DFT results

K3RbLi2Bi2 in Pm was studied in HISS, where its bulk modulus K equals 14 GPa.

Ca2PtO4 in Pbam was studied in MACE-MPA-0 (machine-learned potential), where its E_form equals -2.16 eV per atom.

ZrGaZn2 in I4/mmm (constrained to the ZrGaAl2 lattice) was studied in PET-OMAD-S (machine-learned potential), where its lowest zone-center optical phonon frequency (negative if imaginary) equals -33.07 cm^-1.

Cu2B2S3Se in C2 ((001) plane strained biaxially by -1%) was studied in r2SCAN, where its computed bandgap energy equals 1.77 eV.